r2SCAN on HSE06 geometries run on cassiterite (SnO2), defect pair of a substitutional zinc impurity at the tin site and a substitutional aluminum impurity at the tin site (Zn(Sn)–Al(Sn)), charge -2, spin 1/2, about Cs symmetry, nucleus: O with 1 Al at 1.96 Å and 2 Sn at 2.05 to 2.06 Å, 2.69 Å from the atom with the most spin, mean of 2 alike finished: quadrupolar coupling constant χ of oxygen-17 = 5.30 MHz, spin-up minus spin-down electron count in the atom's Voronoi cell = 0.034 electrons
r2SCAN on HSE06 geometries run on monoclinic HfO2 [P2_1/c, no. 14], defect pair of hydrogen at an interstitial site and a substitutional zirconium impurity at the hafnium site (H(i)–Zr(Hf)), charge 0, spin 1/2, about C1 symmetry, nucleus: O with 3 Hf at 2.13 to 2.21 Å and 1 Zr at 2.21 Å, 2.21 Å from the atom with the most spin (remark: this charge is never the stable one) finished: quadrupolar coupling constant χ of oxygen-17 = -0.86 MHz, spin-up minus spin-down electron count in the atom's Voronoi cell = 0.037 electrons
r2SCAN on HSE06 geometries run on alpha-Al2O3, defect pair of a substitutional zirconium impurity at the aluminum site and a substitutional fluorine impurity at the oxygen site (Zr(Al)–F(O)), charge -1, spin 1/2, about C1 symmetry, nucleus: O with 4 Al at 1.88 to 1.98 Å, 3.3 Å from the atom with the most spin finished: quadrupolar coupling constant χ of oxygen-17 = 2.21 MHz, spin-up minus spin-down electron count in the atom's Voronoi cell = 0.060 electrons
r2SCAN on HSE06 geometries run on hexagonal La2O3, defect pair of a substitutional germanium impurity at the lanthanum site and a substitutional aluminum impurity at the lanthanum site (Ge(La)–Al(La)), charge 0, spin 1/2, about C1 symmetry, nucleus: O with 1 Ge at 1.80 Å and 3 La at 2.55 to 2.71 Å, 1.8 Å from the atom with the most spin, mean of 2 alike (remark: this charge is never the stable one) finished: quadrupolar coupling constant χ of oxygen-17 = -5.06 MHz, spin-up minus spin-down electron count in the atom's Voronoi cell = 0.101 electrons
r2SCAN on HSE06 geometries run on w-AlN, defect pair of a substitutional oxygen impurity at the nitrogen site and a substitutional boron impurity at the aluminum site (O(N)–B(Al)), charge 0, spin 1/2, about Cs symmetry, nucleus: O with 3 Al at 1.82 to 1.83 Å, part of the defect, 2.96 Å from the atom with the most spin finished: quadrupolar coupling constant χ of oxygen-17 = 3.17 MHz, spin-up minus spin-down electron count in the atom's Voronoi cell = 0.002 electrons
r2SCAN on HSE06 geometries run on rock-salt MgO, substitutional palladium impurity at the magnesium site (Pd(Mg)), charge -1, spin 1/2, about D4h symmetry, nucleus: O with 5 Mg at 1.99 to 2.12 Å and 1 Pd at 2.24 Å, 2.24 Å from the atom with the most spin, mean of 4 alike finished: quadrupolar coupling constant χ of oxygen-17 = -1.31 MHz, spin-up minus spin-down electron count in the atom's Voronoi cell = 0.064 electrons
r2SCAN on HSE06 geometries run on monoclinic ZrO2 [P2_1/c, no. 14], defect pair of a substitutional silicon impurity at the zirconium site and a substitutional calcium impurity at the zirconium site (Si(Zr)–Ca(Zr)), charge -1, spin 1/2, about C1 symmetry, nucleus: O with 3 Zr at 2.03 to 2.14 Å, 2.73 Å from the atom with the most spin (remark: this charge is never the stable one) finished: quadrupolar coupling constant χ of oxygen-17 = -0.38 MHz, spin-up minus spin-down electron count in the atom's Voronoi cell = 0.035 electrons
r2SCAN on HSE06 geometries run on alpha-quartz SiO2 [P3221], Ga on Si's site next to interstitial Cu, charge -1, spin 1/2, about C1 symmetry, nucleus: O with 2 Si at 1.61 to 1.69 Å, 2.77 Å from the atom with the most spin (remark: this charge is never the stable one) finished: quadrupolar coupling constant χ of oxygen-17 = -4.56 MHz, spin-up minus spin-down electron count in the atom's Voronoi cell = 0.115 electrons
r2SCAN on HSE06 geometries run on bixbyite In2O3, substitutional technetium impurity at the indium site (Tc(In)), charge +2, spin 1, on the In site with 6 O at a mean 2.19 Å, about C2 symmetry, nucleus: O with 1 Tc at 1.92 Å and 3 In at 2.31 to 2.36 Å, 1.92 Å from the atom with the most spin, mean of 2 alike finished: quadrupolar coupling constant χ of oxygen-17 = 3.10 MHz, spin-up minus spin-down electron count in the atom's Voronoi cell = 0.092 electrons
HSE06 run on cubic Y2O3 [Ia-3], F on O's site next to F on O's site, charge +1, spin 1/2, about C1 symmetry, nucleus: O with 4 Y at 2.21 to 2.30 Å, 4.66 Å from the atom with the most spin (remark: this charge is never the stable one; the sign means little, as η is near 1) finished: quadrupolar coupling constant χ of oxygen-17 = 1.05 MHz, ηQ = 0.90
r2SCAN on HSE06 geometries run on α-quartz GeO2, defect pair of hydrogen at an interstitial site and a substitutional hafnium impurity at the germanium site (H(i)–Hf(Ge)), charge 0, spin 1/2, about C1 symmetry, nucleus: O with 2 Ge at 1.73 to 1.76 Å, 1.76 Å from the atom with the most spin (remark: this charge is never the stable one) finished: quadrupolar coupling constant χ of oxygen-17 = -7.23 MHz, spin-up minus spin-down electron count in the atom's Voronoi cell = 0.053 electrons
r2SCAN on HSE06 geometries run on HfZrO4 [Pc], Sr on Hf's site next to Ti on Hf's site, polar orthorhombic phase, Hf and Zr in alternate (001) planes, charge -1, spin 1/2, about C1 symmetry, nucleus: O with 1 O at 2.07 Å, 2 Zr at 2.15 to 2.40 Å and 2 Hf at 2.16 to 2.27 Å, 2.07 Å from the atom with the most spin (remark: this charge is never the stable one) finished: quadrupolar coupling constant χ of oxygen-17 = -5.52 MHz, spin-up minus spin-down electron count in the atom's Voronoi cell = 0.361 electrons
r2SCAN on HSE06 geometries run on rutile TiO2 [P4_2/mnm, no. 136], substitutional osmium impurity at the titanium site (Os(Ti)), charge +2, spin 1, about C2h symmetry, nucleus: O with 3 Ti at 1.90 to 1.97 Å, 5.44 Å from the atom with the most spin, mean of 2 alike finished: quadrupolar coupling constant χ of oxygen-17 = 1.31 MHz, spin-up minus spin-down electron count in the atom's Voronoi cell = 0.001 electrons
r2SCAN on HSE06 geometries run on monoclinic Ga2O3, substitutional strontium impurity at the gallium site (Sr(Ga)), charge +2, spin 3/2, on the Ga site with 6 O at a mean 2.00 Å, about Cs symmetry, nucleus: O with 2 Ga at 1.88 to 2.04 Å and 1 Sr at 2.39 Å, with the most spin, mean of 2 alike (remark: a lower, rearranged state exists; a state with opposed spins is lower; the ground state is unsure) finished: quadrupolar coupling constant χ of oxygen-17 = -7.93 MHz, spin-up minus spin-down electron count in the atom's Voronoi cell = 0.538 electrons